First-principles data

Q: What does r²SCAN give for ordered Ga0.5Al0.5BSb2 [Pmm2] (biaxial ε∥ = +3%, (001) plane)?
A: The unit-cell edge length a is 4.121 angstrom, the b is 8.242 angstrom, the lattice parameter c is 5.716 angstrom, the mass density is 5.177 g cm⁻³, the average nearest-neighbor distance is 2.457 angstrom and the minimum first-shell distance around Sb is 2.399 angstrom.

Q: What does r²SCAN give for ordered Mg0.5Cd0.5Se [Pmn21] (remark: without LO-TO splitting)?
A: The maximum zone-center phonon frequency (no LO-TO splitting) is 278 cm^-1.

Q: What does vdW-DF2 give for In2PdNi [P4/mmm] (in the Mg2PdNi lattice) (remark: doubtful: it relaxed to a cell whose proportions differ from the given one's by over 8%)?
A: The density of states within about 0.2 eV of the Fermi energy is 0.399 states/eV per atom, the average band velocity magnitude at EF is 8.165 10⁵ m/s and the maximum site-projected spin moment is 0.000 μB.

Task: estimate the GGA-PBEsol result for RhCuAl6 [P4/mmm].
Answer: bulk modulus 123 GPa

Q: What does GGA-PBEsol give for WV3Si3Ge [Pm]?
A: The electron-phonon resistivity at 300 K is 21.9 μΩ-cm.

Q: What does PET-OMat-S (machine-learned potential) give for ordered Ta0.5Nb0.5CoSi0.5Ge0.5 [I-4]?
A: The S-wave velocity of the polycrystalline material is 3.255 km s⁻¹ and the ΘD (elastic) is 436.1 K.

Task: estimate the r²SCAN+SOC result for IrCu [P4/nmm] (in the AgCu lattice).
Answer: theoretical energy gap 0.00 eV

Task: estimate the PBEsol+D3 result for ordered Sr0.5Ba0.5F2 [R-3m] (remark: doubtful).
Answer: harmonic average of the effective mass of holes over crystal directions 3.760 m0

Q: What does PBEsol+SOC give for Fe2Co [C2/m]?
A: The total magnetic moment per atom is 2.28 μ_B/atom.

Q: What does GGA-PBEsol give for Ti6Ga2C [P4/mmm] ([001] axis strained uniaxially by -2%)?
A: The mean atomic volume is 14.6 Å³ per atom.

Q: What does rSCAN give for ordered Mg0.5Hg0.5Te [Pmn21]?
A: The harmonic average of the effective mass of holes over crystal directions is 0.206 m0.

Q: What does LDA give for ordered Ta0.5Nb0.5S [P-31m]?
A: The mean atomic volume is 14.7 Å³ per atom.

Task: estimate the revTPSS result for Ga2BAs3 [P3m1] (remark: doubtful: it includes the strain energy of another functional's geometry).
Answer: heat of formation -0.03 eV per atom

Q: What does r²SCAN give for NbMoPd [P4/nmm] (biaxial ε∥ = +2%, (001) plane)?
A: The theoretical energy gap is 0.00 eV.

Q: What does PET-MAD-S 1.6 (machine-learned potential) give for Ga6P2AsSb3 [P3m1]?
A: The heat of formation is -0.30 eV per atom.

Q: What does LDA give for ordered Hf0.75Zr0.25 [Pm-3m]?
A: The theoretical energy gap is 0.00 eV.